Computed values

Compound  Symmetry  Case  Theory  Remark  Result  experiment
Br2 H1 K1  I4/mcm, no. 140  under +1.5% shear between [001] and [100]  GW (G₀W₀@r²SCAN)  -  calculated direct band gap 6.963 eV  -
Ga3 Ir2 Mg2  C2/m, no. 12  +2.4% equibiaxial strain in (001)  DFT-PBEsol  doubtful  strain-induced change in total energy 7.556 meV atom⁻¹  -
Al1 Au1 Zr2  I4/mmm, no. 139  -  hybrid DFT (HSE06)  -  DOS within ~0.2 eV of EF 0.695 states/eV per atom; Fermi velocity averaged over the Fermi surface 5.627 10⁵ m/s  -
F10 Rb4 Ti1 V1  C2/m, no. 12  -  DFT (r2SCAN)  -  net magnetization 0.19 μ_B/atom  -
Al1 Mo2 W1  P4/mmm, no. 123  -  SCAN  -  V/N 15.3 Å³ per atom  -
Al1 O3 Sb1  Cm, no. 8  -  r²SCAN+rVV10  -  mh* (harmonic average over directions) 0.966 m_0  -
Fe3Co2Al3  R3m  -  MACE-MPA-0 (machine-learned potential)  -  ΔEf -0.35 eV atom⁻¹  -
Ca2 F1 Ni1 O3  P4/nmm, no. 129  -  PET-OMat-S (machine-learned potential)  -  single-crystal elastic constant C44 33.31 GPa; isotropic Poisson ratio (VRH) 0.319; polycrystalline longitudinal sound velocity 6.378 km s⁻¹; vt (polycrystal) 3.291 km s⁻¹; Debye characteristic temperature from elastic data 473.7 K  -
Ba4 F10 Sn1  I4/m, no. 87  -  hybrid DFT (HSE06)  -  calculated direct band gap 6.207 eV  -
C5 Hf1 Ti4  R3̄m, no. 166  -  vdW-DF3-opt2  -  calculated Eg 0.00 eV  -
As1 Ga2 In3 P4  I4̄m2, no. 119  at 3 GPa  DFT (r2SCAN)  -  CBM effective mass 0.10 m_0  -
Cu2 N2 Ti1  P3̄m1, no. 164  -  DFT (r2SCAN)  -  V/N 10.1 Å³ per atom  -
Rh1 Ta2 V3  R3̄m, no. 166  -  WC  -  DOS within ~0.2 eV of EF 1.104 states/eV per atom  -
Mn1 Pb4 Se4 Te1  I4̄, no. 82  -  DFT (LDA)  -  maximum local spin moment 4.037 μ_B  -
Pt3 Ru1  P4/nmm, no. 129  at 5 GPa  DFT-PBEsol  -  DOS within ~0.2 eV of EF 1.255 states/eV per atom  -
C3 Cr1 Si1 Ti1  P3m1, no. 156  in the WTiSiC₃ lattice  PET-OMat-S (machine-learned potential)  -  single-crystal elastic constant C44 34.55 GPa; isotropic Poisson ratio (VRH) 0.297  -
Al1 Au3  I4/mcm, no. 140  -  AM05  -  DOS within ~0.4 eV of EF 0.259 states/eV per atom  -
Al2 Co1 Si2  C2/m, no. 12  -  mBEEF  doubtful: it includes the strain energy of another functional's geometry  ΔEf -0.23 eV atom⁻¹  -
Au7 Cu2 In2  Immm, no. 71  in the Au₇Ag₂In₂ lattice  DFT (r2SCAN)  -  calculated Eg 0.00 eV  -
Ni5Ag3  Cmmm  on the lattice of Ni5Cu3  HSE12s  -  DOS within ~0.2 eV of EF 0.246 states/eV per atom; degree of spin polarisation around EF -8.38 %; maximum local spin moment 1.038 μ_B  -
Eu  P6₃/mmc, no. 194  -  SevenNet-l3i5 (machine-learned potential)  -  bulk modulus 16 GPa  Eu (bcc, Im-3m): bulk modulus = 8.3 GPa (300 K)
SrCa3Ir2Ag2N2  Pmma  -  DFT-PBEsol  -  V/N 19.5 Å³ per atom  -
TiZrS2Se2  P-3m1  -  r²SCAN+rVV10  -  calculated Eg 0.00 eV  -
Ca4AgAu2Bi  R-3m  -  r²SCAN+SOC  -  DOS within ~0.2 eV of EF 0.390 states/eV per atom  -
Ca2 Co1 Pd1 Zn1  Imm2, no. 44  in the Ca₂IrPdZn lattice  vdW-DF2  -  net magnetization 0.04 μ_B/atom  -
Nb2Co4Al3  P-3m1  -  SevenNet-l3i5 (machine-learned potential)  -  V/N 13.5 Å³ per atom  -
Ag1 Au1 S2  C2/m, no. 12  -  rev-vdW-DF2  -  lowest q = 0 optical phonon frequency ν_opt (minus sign if imaginary) 45.92 cm⁻¹; power reflection coefficient at 589 nm 47.05 %; optical constant n at 589 nm 2.642; k (589 nm) 2.587; optical constant n at 193 nm 1.492; k (193 nm) 1.911  -
Cu5 Hg1  Amm2, no. 38  -  DFT-PBEsol  -  ΔEf 0.10 eV atom⁻¹  -
Ir1 S2  Pa3̄, no. 205  -  DFT (r2SCAN)  -  calculated Eg 0.00 eV  Ir1 S2 (Pnma): optical gap = 0.9 eV (298 K)
HfAuGa  P-62m  -  DFT-PBEsol  without LO-TO splitting  highest-frequency Γ mode without LO–TO splitting 182 cm⁻¹  -
NaFe2Sb2  I4/mmm  -0.8% uniaxial strain along [100]  DFT-PBEsol  -  V/N 20.5 Å³ per atom  -
Pt5 Sb1 Sc1  P4/mmm, no. 123  at 1.5 GPa  hybrid DFT (HSE06)  -  V/N 17.0 Å³ per atom  -